[r2SCAN meta-GGA] ScHfZnGa intermetallic [#99]: field gradient Vzz (Sc) = -0.87 ×10²¹ V/m², field gradient's asymmetry (Sc) = 0.00, quadrupole coupling size (Sc) = 4.60 MHz, highest NQR line (Sc) = 0.986 MHz, field gradient Vzz (Hf) = 4.37 ×10²¹ V/m², field gradient's asymmetry (Hf) = 0.00
[r2SCAN meta-GGA] monoclinic HfO2 [P21/c]: field gradient Vzz (Hf) = 12.5 ×10²¹ V/m², field gradient's asymmetry (Hf) = 0.12, quadrupole coupling size (Hf) = 1015 MHz, highest NQR line (Hf) = 217 MHz
[r2SCAN meta-GGA] AgGaSn intermetallic [#129]: field gradient Vzz (Sn) = -5.27 ×10²¹ V/m², field gradient's asymmetry (Sn) = 0.00
[r2SCAN meta-GGA] Zr4Co2In3Sn2 intermetallic [#10]: field gradient Vzz (Co) = -5.39 ×10²¹ V/m², field gradient's asymmetry (Co) = 0.84, quadrupole coupling size (Co) = 54.7 MHz, highest NQR line (Co) = 10.8 MHz, field gradient Vzz (Sn) = -12.7 ×10²¹ V/m², field gradient's asymmetry (Sn) = 0.49
[r2SCAN+rVV10] InSeCl [#14]: field gradient Vzz (Cl) = -3.87 ×10²¹ V/m², field gradient's asymmetry (Cl) = 0.94, quadrupole coupling size (Cl) = 7.64 MHz, highest NQR line (Cl) = 4.34 MHz
[r2SCAN meta-GGA] La2CrVS6 [P21/c]: field gradient Vzz (La) = -5.89 ×10²¹ V/m², field gradient's asymmetry (La) = 0.62, quadrupole coupling size (La) = 29.3 MHz, highest NQR line (La) = 6.03 MHz, field gradient Vzz (Cr) = 2.06 ×10²¹ V/m², field gradient's asymmetry (Cr) = 0.41
[r2SCAN meta-GGA] strontium palladium arsenide (SrPd3As2) [#12]: field gradient Vzz (Sr) = -2.34 ×10²¹ V/m², field gradient's asymmetry (Sr) = 0.06, quadrupole coupling size (Sr) = 17.3 MHz, highest NQR line (Sr) = 2.88 MHz
[r2SCAN meta-GGA] Sc2Rh2Au intermetallic [#127]: field gradient Vzz (Sc) = 2.97 ×10²¹ V/m², field gradient's asymmetry (Sc) = 0.76, quadrupole coupling size (Sc) = 15.8 MHz, highest NQR line (Sc) = 3.18 MHz, field gradient Vzz (Rh) = -7.73 ×10²¹ V/m², field gradient's asymmetry (Rh) = 0.96